DFT results

With CCSD(T)//ωB97X-D3(BJ), we obtain for the gas-phase dissociative ionization e⁻ + SiMe(NC4H8) → Si(NC4H8) + CH3⁺ + 2 e⁻ (ligand: pyrrolidino) (remark: not checked against measurements) a 0 K thermochemical threshold energy of 12.88 eV.
Calculations on electron capture by gaseous Zr(SH)2 with loss of SH and rearrangement of the resulting Zr(SH)⁻ ion with r2SCAN-D4//ωB97X-D3(BJ) (remark: not checked against measurements; a ground state's spin is unsure) yield a 0 K thermochemical threshold energy of 1.46 eV.
With ωB97M-V//ωB97X-D3(BJ), we obtain for the gas-phase dissociative ionization e⁻ + MoSCl → MoS⁺ + Cl + 2 e⁻ (remark: not checked against measurements) a 0 K thermochemical threshold energy of 11.79 eV.
Calculations on the gas-phase dissociative ionization e⁻ + NHtBu → (CH3)2CNH + CH3⁺ + 2 e⁻ (parent molecule: tert-butylaminyl radical) with B2GP-PLYP-D3(BJ)//ωB97X-D3(BJ) (remark: not checked against measurements) yield a 0 K thermochemical threshold energy of 10.29 eV.
Calculations on the gas-phase ion-pair formation e⁻ + NiHCl → NiCl⁺ + H⁻ + e⁻ with B2GP-PLYP-D3(BJ)//ωB97X-D3(BJ) (remark: not checked against measurements) yield a 0 K thermochemical threshold energy of 11.08 eV.
Calculations on the process VCl3(SH)(g) + e⁻ → VCl2(SH)(g) + Cl⁺(g) + 2e⁻ with PBE0-D3(BJ)//ωB97X-D3(BJ) (remark: not checked against measurements) yield a 0 K thermochemical threshold energy of 16.14 eV.
With CCSD(T)//ωB97X-D3(BJ), we obtain for the CF3⁻ + Zn DEA channel of gaseous Zn(CF3) (remark: not checked against measurements) a 0 K thermochemical threshold energy of -1.01 eV.
Calculations on the electron-induced dipolar dissociation of gaseous Rh(O)H into H⁻ and RhO⁺ with ωB97M-V//ωB97X-D3(BJ) (remark: not checked against measurements) yield a 0 K thermochemical threshold energy of 10.29 eV.
Calculations on the electron-attachment-induced fragmentation of vapor-phase CFBr2 into CBr2⁻ and neutral F with PBE0-D3(BJ)//ωB97X-D3(BJ) (remark: not checked against measurements) yield a 0 K thermochemical threshold energy of 2.35 eV.
With PBE0-D3(BJ)//ωB97X-D3(BJ), we obtain for the gas-phase dissociative ionization e⁻ + Ta(vinyl)F4 → TaF4 + C2H3⁺ + 2 e⁻ (remark: not checked against measurements) a 0 K thermochemical threshold energy of 12.02 eV.
With B2GP-PLYP-D3(BJ)//ωB97X-D3(BJ), we obtain for F-atom loss on electron ionization of gaseous TaH2F (products: TaH2⁺ + F + 2 e⁻) (remark: not checked against measurements) a 0 K thermochemical threshold energy of 14.22 eV.
With PBE0-D3(BJ)//ωB97X-D3(BJ), we obtain for the gas-phase DEA channel Si(SiCl3)Cl2 + e⁻ → SiCl2 + SiCl3⁻ (remark: not checked against measurements) a 0 K thermochemical threshold energy of -1.11 eV.
Calculations on the gas-phase dissociative ionization e⁻ + ScCl → Sc⁺ + Cl + 2 e⁻ with PBE0-D3(BJ)//ωB97X-D3(BJ) (remark: not checked against measurements; a ground state's spin is unsure) yield a 0 K thermochemical threshold energy of 10.98 eV.
With PBE0-D3(BJ)//ωB97X-D3(BJ), we obtain for the gas-phase ion-pair formation e⁻ + MoOF3 → MoF3⁺ + O⁻ + e⁻ (remark: not checked against measurements) a 0 K thermochemical threshold energy of 13.95 eV.
With PBE0-D3(BJ)//ωB97X-D3(BJ), we obtain for the electron-attachment-induced fragmentation of vapor-phase (CH2SiH3)2 into SiH3CHCH2SiH3⁻ and neutral H (parent molecule: 1,4-disilabutane) (remark: not checked against measurements) a 0 K thermochemical threshold energy of 2.92 eV.
Calculations on the gas-phase ion-pair formation e⁻ + SbS → Sb⁺ + S⁻ + e⁻ with PBE0-D3(BJ)//ωB97X-D3(BJ) (remark: not checked against measurements; an atom's spin-orbit lowering may be too small) yield a 0 K thermochemical threshold energy of 10.32 eV.
Calculations on the gas-phase dissociative electron attachment e⁻ + RhCp(CO)(CNMe) → Rh(CO)(CNMe)⁻ + Cp (CNMe: methyl isocyanide) with PBE0-D3(BJ)//ωB97X-D3(BJ) (remark: not checked against measurements) yield a 0 K thermochemical threshold energy of 2.09 eV.
Calculations on the gas-phase dissociative ionization e⁻ + SiBr(NMe2)2 → SiBr(NMe2) + NMe2⁺ + 2 e⁻ with PBE0-D3(BJ)//ωB97X-D3(BJ) (remark: not checked against measurements; a ground state's spin is unsure; the ion is taken intact, though it has a lower isomer) yield a 0 K thermochemical threshold energy of 10.68 eV.
Calculations on the gas-phase dissociative ionization e⁻ + WMe5 → WMe4 + CH3⁺ + 2 e⁻ with ωB97M-V//ωB97X-D3(BJ) (remark: not checked against measurements) yield a 0 K thermochemical threshold energy of 11.43 eV.
With ωB97M-V//ωB97X-D3(BJ), we obtain for the gas-phase dissociative electron attachment e⁻ + SiH(OEt) → SiH⁻ + OEt (remark: not checked against measurements; a structure keeps a stray imaginary mode) a 0 K thermochemical threshold energy of 3.52 eV.
Calculations on the ReCl2 + Cl⁻ channel of DEA to gaseous ReCl3 with r2SCAN-D4//ωB97X-D3(BJ) (remark: not checked against measurements) yield a 0 K thermochemical threshold energy of -0.08 eV.
With B2GP-PLYP-D3(BJ)//ωB97X-D3(BJ), we obtain for the gas-phase dissociative ionization e⁻ + LaMe → La + CH3⁺ + 2 e⁻ (remark: not checked against measurements; spin-contaminated; an atom's spin-orbit lowering may be too small) a 0 K thermochemical threshold energy of 12.44 eV.
With PBE0-D3(BJ)//ωB97X-D3(BJ), we obtain for the gas-phase ion-pair formation e⁻ + Zn(OSiMe3) → Zn⁺ + OSiMe3⁻ + e⁻ (remark: not checked against measurements) a 0 K thermochemical threshold energy of 8.50 eV.
Calculations on the electron-attachment-induced fragmentation of vapor-phase AsOCl3 into AsCl3⁻ and neutral O with CCSD(T)//ωB97X-D3(BJ) (remark: not checked against measurements) yield a 0 K thermochemical threshold energy of 1.41 eV.